[DFT (PBE)] B1 Pr1 Pt3 [P4mm]: incompressibility = 169 GPa
[DFT (PBE)] Cr3 P1 [Pm-3n]: incompressibility = 263 GPa
[r2SCAN meta-GGA] Fe2 H6 Li1 Ta1 [Fm-3m]: incompressibility = 141 GPa
[r2SCAN meta-GGA] In1 Lu2 Ni2 [P4/mbm]: incompressibility = 98 GPa
[DFT (PBE)] TmNiSi2 [Cmcm]: incompressibility = 128 GPa
[r2SCAN meta-GGA] P2 S6 Zn2 [C2/m]: incompressibility = 26 GPa
[DFT (PBE)] B2 Os1 Tb1 [Pnma]: incompressibility = 206 GPa
[r2SCAN+rVV10] Ta3Sb2O10F [P1]: incompressibility = 61 GPa
[r2SCAN meta-GGA] Au3 Pd4 Sn2 Zn3 [P-3m1], non-spin-polarized: incompressibility = 138 GPa
[r2SCAN+rVV10] Ag2HgSnS4 [Pmn21]: incompressibility = 59 GPa
[r2SCAN+rVV10] Cs1 Na1 Se3 [Cmc21], non-spin-polarized: incompressibility = 19 GPa
[r2SCAN meta-GGA] C3 S1 Ti4 [P3m1], non-spin-polarized: incompressibility = 218 GPa
[r2SCAN+rVV10] Pb2O3 [P21/c]: incompressibility = 86 GPa
[r2SCAN meta-GGA] Mg2V2O7 [P-31m]: incompressibility = 95 GPa
[r2SCAN meta-GGA] Be2 Si2 Zr1 [P4/mmm], non-spin-polarized: incompressibility = 128 GPa
[r2SCAN meta-GGA] Au3 V1 [Pm-3m]: incompressibility = 145 GPa